We ran PBEsol on Hf4NbMoC4N2 (space group C2) and found that its near-Fermi-level density of states (DOS, window half-width ≈ 0.4 eV) is 0.358 states/eV per atom and its energy of mixing ΔE_mix (reference states: Hf4NbMoN6 and Hf4NbMoC6, both in space group Amm2) is -1.258 meV/atom. When a neutral Te vacancy (site 1 of 3) in Hf5Se7Te3 (space group P3m1) (45-atom cell) is calculated with HSE06+D3(BJ), the near-Fermi-level density of states (DOS, window half-width ≈ 0.4 eV) is 0.244 states/eV per atom. We ran r2SCAN-L on silicon replacing carbon (Si_C) in V4SnC2Se (space group P-6m2) (sublattice concentration 1/8) and found that its near-Fermi-level density of states (DOS, window half-width ≈ 0.4 eV) is 0.721 states/eV per atom. We ran PBEsol on a neutral Li interstitial in In3Al2N3As2 (space group Cm) (30-atom cell) and found that its near-Fermi-level density of states (DOS, window half-width ≈ 0.4 eV) is 0.122 states/eV per atom. When a neutral Nb vacancy (site 3 of 3) in Nb3V2CN4 (space group P3m1) (40-atom cell) is calculated with LDA, the near-Fermi-level density of states (DOS, window half-width ≈ 0.4 eV) is 0.370 states/eV per atom. When a neutral Ag-on-Al antisite (next to 2 Ag, 6 Al and 4 Cu) in Ag2CuAl2 (space group Imm2) (35-atom cell) is calculated with r2SCAN+SOC, the near-Fermi-level density of states (DOS, window half-width ≈ 0.4 eV) is 0.278 states/eV per atom. When a neutral Ge vacancy in Ti2NbGe2 (space group P4/mbm) (40-atom cell) is calculated with vdW-DF-cx, the near-Fermi-level density of states (DOS, window half-width ≈ 0.4 eV) is 0.656 states/eV per atom. We ran rVV10 on Ta5CdSe12 (space group P31m) (well-separated dopants) and found that its near-Fermi-level density of states (DOS, window half-width ≈ 0.4 eV) is 0.511 states/eV per atom. When lithium replacing gallium (Li_Ga) in ordered Mg7In0.5Ga0.5 (space group P4/mmm) (sublattice concentration 1/4) is calculated with r²SCAN (remark: doubtful), the near-Fermi-level density of states (DOS, window half-width ≈ 0.4 eV) is 0.357 states/eV per atom. When chlorine replacing bromine (Cl_Br) (site 2 of 2) in Rb2TaF2Br4 (space group C2/m) (sublattice concentration 1/16) is calculated with r²SCAN, the near-Fermi-level density of states (DOS, window half-width ≈ 0.4 eV) is 0.293 states/eV per atom. We ran vdW-DF3-opt2 on Ga substituting for Ge (site 4 of 6) in Ge3C4 (space group Cm) (1 in 18) and found that its near-Fermi-level density of states (DOS, window half-width ≈ 0.4 eV) is 0.179 states/eV per atom. We ran PBEsol on Ba3Ag8Ga3 (space group P-1) and found that its near-Fermi-level density of states (DOS, window half-width ≈ 0.4 eV) is 0.484 states/eV per atom. We ran r²SCAN on a neutral missing copper atom (V_Cu) (4-fold site) in covellite CuS (36-atom host supercell) and found that its near-Fermi-level density of states (DOS, window half-width ≈ 0.4 eV) is 0.369 states/eV per atom. When SrNiCuGa (space group R3m) is calculated with r2SCAN+rVV10, the near-Fermi-level density of states (DOS, window half-width ≈ 0.4 eV) is 0.506 states/eV per atom. When Sr5Pb3F (space group Fmmm) is calculated with vdW-DF3-opt1, the near-Fermi-level density of states (DOS, window half-width ≈ 0.4 eV) is 0.608 states/eV per atom. We ran optB88-vdW on a neutral missing molybdenum atom (V_Mo) in Nb2MoCN2 (space group P3m1) (24-atom host supercell) and found that its near-Fermi-level density of states (DOS, window half-width ≈ 0.4 eV) is 0.398 states/eV per atom. We ran r²SCAN on gallium replacing boron (Ga_B) in Mg2CrRh5B2 (space group P4/mbm) (sublattice concentration 1/8) (remark: not the ground state) and found that its near-Fermi-level density of states (DOS, window half-width ≈ 0.4 eV) is 0.471 states/eV per atom, its spin polarization ratio near the Fermi energy is 37.50 %, its total magnetic moment per cell is 10.86 μB and its highest spin magnetic moment among all atomic sites is 2.939 μB. When RuCo4NiCu2 (space group Immm) is calculated with r²SCAN, the near-Fermi-level density of states (DOS, window half-width ≈ 0.4 eV) is 0.866 states/eV per atom, the spin polarization ratio near the Fermi energy is -54.00 % and the highest spin magnetic moment among all atomic sites is 1.980 μB. We ran LDA on a neutral hydrogen interstitial (H_i) in AgCu4Zn8 (space group C2/m) (26-atom host supercell) and found that its near-Fermi-level density of states (DOS, window half-width ≈ 0.4 eV) is 0.179 states/eV per atom. When Pb substituting for In in Ti2NbIn (space group Fm-3m) (1 in 8) is calculated with HSE12s, the near-Fermi-level density of states (DOS, window half-width ≈ 0.4 eV) is 0.726 states/eV per atom. We ran PBEsol on arsenic replacing aluminum (As_Al) (12-fold site) in Fe5Al8 (space group I-43m) (sublattice concentration 1/16) and found that its near-Fermi-level density of states (DOS, window half-width ≈ 0.4 eV) is 0.620 states/eV per atom, its spin polarization ratio near the Fermi energy is -45.40 %, its total magnetic moment per cell is 14.61 μB and its highest spin magnetic moment among all atomic sites is 1.858 μB. We ran MS-B86bl on sodium replacing titanium (Na_Ti) in α-TiAu (12.5% Na-doped) and found that its near-Fermi-level density of states (DOS, window half-width ≈ 0.4 eV) is 0.834 states/eV per atom. We ran HSEsol on VPd2NiGe2 (space group P21/m) and found that its near-Fermi-level density of states (DOS, window half-width ≈ 0.4 eV) is 0.410 states/eV per atom. When Pd2AuCu4 (space group Cmcm) is calculated with r²SCAN, the near-Fermi-level density of states (DOS, window half-width ≈ 0.4 eV) is 0.302 states/eV per atom.